Computed values

Formula & Space group & Case & measured & Method & Result \\
\hline
ScAl$_{2}$BiO$_{6}$ & R3 & - & - & SCAN & mean electron effective mass 0.59 electron masses \\
C & - & F substituting for C in a sheet, under +3.2% of biaxial strain in its plane, 1 in 32 & - & DFT-PBE & electron affinity 4.75 eV \\
SiO2 & - & (0001) film, about 7 Å thick & - & PBEsol+D3(BJ) & theoretical band gap 3.41 eV \\
ordered CdSe$_{0.2}$Te$_{0.8}$ & R3m & - & - & DFT-PBEsol & lattice constant a 4.521 Å; lattice constant c 55.32 Å; density 5.858 g/cm³; mean distance to the nearest neighbour 2.748 Å; shortest distance between two atoms 2.634 Å \\
SiGe & P-6m2 & Ga substituting for Si (next to 4 Si), 1 in 16 & - & DFT-PBE & lattice constant a 3.956 Å; lattice constant c 13.10 Å; mean distance from the doped site to its 4 nearest neighbours 2.433 Å; change in volume per atom 0.559 % \\
Ga$_{4}$AsPSb$_{2}$ & Pm & point defect $\mathrm{Se_{P}}$, 1 in 4 & - & MACE-MPA-0+D3(BJ) (machine-learned potential) & substitution energy -0.08 eV \\
Ta$_{2}$Nb$_{4}$C$_{3}$ (110) surface & C2/m & 11.9 Å film & - & DFT (LDA) & work function 3.89 eV \\
WHfSTe$_{3}$ & - & two-dimensional crystal & - & DFT-r2SCAN & density of states within about 0.4 eV of the Fermi level 0.426 states/eV per atom \\
Heusler LuCu$_{2}$In (110) surface & Fm$\bar{3}$m & 6.8 Å film & - & PBE+D3(BJ) & density of states within about 0.2 eV of the Fermi level 0.579 states/eV per atom \\
HfSn2S6 & C2/m & - & - & PET-OMat-S+D3(BJ) (machine-learned potential) & lowest optical phonon at the zone centre (negative if imaginary) 43.98 cm⁻¹ \\
SiC & P-6m2 & (11-20) surface, 9.3 Å film & SiC (phase not stated): electron affinity 4 eV & DFT-PBEsol & electron affinity 4.37 eV \\
CuPt-ordered GaAs$_{0.5}$Sb$_{0.5}$ & - & neutral point defect $\mathrm{As_{Sb}}$, 28-atom cell & - & DFT-PBEsol & mean outward shift of the defect site's first shell of neighbours -0.127 Å; largest shift of a host atom 0.130 Å \\